Simulation summary

AgRhS2 (R-3m) by r²SCAN, harmonic => lowest zone-center optical phonon frequency from r2SCAN (imaginary modes shown as negative) 66 cm-1, r2SCAN wavenumber of the highest optical mode at Γ excluding the non-analytical term 399 cm-1, min. cell-doubling phonon freq. (r2SCAN, imaginary as negative) -21 cm-1, largest imaginary phonon frequency (r2SCAN, given as negative, 0 if none) -21 cm-1, highest r2SCAN phonon frequency 412 cm-1
LuAlO3 (Pnma) by r²SCAN, harmonic => lowest zone-center optical phonon frequency from r2SCAN (imaginary modes shown as negative) 97 cm-1, r2SCAN wavenumber of the highest optical mode at Γ excluding the non-analytical term 728 cm-1, min. cell-doubling phonon freq. (r2SCAN, imaginary as negative) 82 cm-1, largest imaginary phonon frequency (r2SCAN, given as negative, 0 if none) 0 cm-1, highest r2SCAN phonon frequency 758 cm-1, ⟨ωph⟩ (r2SCAN) 402 cm-1
Y2Bi4O8Te (P4/mmm) by r²SCAN+rVV10, harmonic => lowest zone-center optical phonon frequency from r2SCAN (imaginary modes shown as negative) 55 cm-1, r2SCAN wavenumber of the highest optical mode at Γ excluding the non-analytical term 568 cm-1, min. cell-doubling phonon freq. (r2SCAN, imaginary as negative) 19 cm-1, largest imaginary phonon frequency (r2SCAN, given as negative, 0 if none) 0 cm-1, highest r2SCAN phonon frequency 568 cm-1, ⟨ωph⟩ (r2SCAN) 263 cm-1
KTiON (Pca21) by r²SCAN, harmonic => lowest zone-center optical phonon frequency from r2SCAN (imaginary modes shown as negative) 47 cm-1, r2SCAN wavenumber of the highest optical mode at Γ excluding the non-analytical term 968 cm-1, min. cell-doubling phonon freq. (r2SCAN, imaginary as negative) 35 cm-1, largest imaginary phonon frequency (r2SCAN, given as negative, 0 if none) 0 cm-1, highest r2SCAN phonon frequency 974 cm-1, ⟨ωph⟩ (r2SCAN) 333 cm-1